Computed values

Compound, Space group, System, Method, Volume [Å^3/atom]
rhombohedral Ag5W, "R32, No. 155", -, EAM (force field), 17
cubic TaAlPb2O6, "Fm-3m, No. 225", -, PBEsol, 12
orthorhombic SnCdPAs, "I212121, No. 24", (100) plane strained biaxially by -2%, HSE06, 26
monoclinic Y4N2Br3Cl3, "Cm, No. 8", -, r2SCAN+D3(BJ)-ATM, 24